{"formula": "MgZnCd2Te3Se", "sg": "Cm", "xc": "PBEsol+D3(BJ)", "remark": "doubtful: it includes the strain energy of another functional's geometry", "energy relative to the composition-weighted average of MgZnCd2Te4 and MgZnCd2Se4 in their Cm forms [meV atom⁻¹]": 10.23}
{"formula": "Sn2Pd3Ca2", "sg": "No. 160", "xc": "PBEsol", "ΔEf [eV per atom]": -0.72}
{"formula": "Sn2O3", "sg": "P21/c", "xc": "PET-OMAD-S (machine-learned potential)", "mean atomic volume [Å³ per atom]": 13.9}
{"formula": "Lu7InO12", "sg": "Pm", "case": "on the lattice of Sc7InO12", "xc": "r²SCAN", "static k value": 15.4}
{"formula": "TlLi2AsS4", "sg": "No. 121", "xc": "LC-ωPBE", "calculated Eg [eV]": 6.98}
{"formula": "β-AgMgSb", "case": "+2.25% isotropic strain within the (100) plane", "xc": "CHGNet 0.3.0 (machine-learned potential)", "lowest zone-center optical phonon frequency (negative if imaginary) [cm⁻¹]": 41.77}
{"formula": "Ga2BNP2", "sg": "No. 8", "xc": "PBEsol", "remark": "without LO-TO splitting", "highest phonon wavenumber at q = 0 (without LO–TO splitting) [cm⁻¹]": 905}
{"formula": "Fe2BaPAs", "sg": "No. 42", "xc": "r²SCAN", "D_calc [g/cc]": 6.341, "average distance from each atom to its closest neighbor [Å]": 2.442, "mean Ba–neighbor distance (22 nearest neighbors) [Å]": 3.656}
{"formula": "ordered Ba0.5Sr0.5Au2", "sg": "No. 71", "xc": "HSE06", "lowest zone-center optical phonon frequency (negative if imaginary) [cm⁻¹]": 18.06}
{"formula": "PdMoTi2", "sg": "No. 123", "xc": "revTPSS", "ΔEf [eV per atom]": -0.42}
{"formula": "ZrHfCa2SbP3", "sg": "No. 6", "case": "+0.5% isotropic strain within the (001) plane", "xc": "vdW-DF3-opt2", "DOS near EF (about ±0.2 eV) [states/eV per atom]": 0.179}
{"formula": "TiCu2Ag", "sg": "No. 119", "xc": "r²SCAN", "D_calc [g/cc]": 8.303, "average distance from each atom to its closest neighbor [Å]": 2.686, "unit-cell edge length a [Å]": 3.930, "c [Å]": 7.325, "average Ti-site bond length (12 nearest neighbors) [Å]": 2.717}
{"formula": "Mo4B2SnGe", "sg": "P-6m2", "xc": "HSEsol", "mean atomic volume [Å³ per atom]": 13.8}
{"formula": "CuCo3NbTa", "sg": "No. 160", "case": "+3% isotropic strain within the (0001) plane", "xc": "rev-vdW-DF2", "calculated Eg [eV]": 0.00}
{"formula": "Co2Al2GaSi", "sg": "Imma", "xc": "GAM", "DOS near EF (about ±0.4 eV) [states/eV per atom]": 0.508, "maximum site-projected spin moment [Bohr magnetons]": 0.000}
{"formula": "BiZn2Ba4AsSb2", "sg": "No. 6", "xc": "r²SCAN", "lowest zone-center optical phonon frequency (negative if imaginary) [cm⁻¹]": 43.24}